First-principles data

formula & space group & theory & shear modulus [GPa] & Young's modulus [GPa] \\
\hline
EuGaGe & No. 194 & DFT (r2SCAN) & 43.3 & 103 \\